Simulation summary

formula & system & method & remark & energy relative to the polar orthorhombic Pca2_1 film [meV per formula unit] \\
\hline
polar orthorhombic (Pca21) Hf0.5Zr0.5O2 with Be on 3.12% of the cation sites and compensating vacancies on 1.56% of the O sites & clamped to the polar phase's (001) plane at -2% biaxial strain, in its own lowest orientation, one quasi-random Zr16Hf15BeO63 cell & HSE06 on r2SCAN+rVV10 geometries & not checked against measurements & -28.8 \\